Calculated properties

With PBE+D3(BJ), we obtain for InCuCl₄ (space group C2/m, monoclinic) an avg. NN distance at the Cu site (6 neighbors) of 2.549 Å.
Calculations on CuCdMg₄O₆ (space group P2/m, monoclinic) with DFT (LDA) yield an avg. NN distance at the Cu site (6 neighbors) of 2.207 Å.
Calculations on V₂CuMnO₇ (space group C2, monoclinic) with DFT-PBE yield an avg. NN distance at the Cu site (6 neighbors) of 2.374 Å.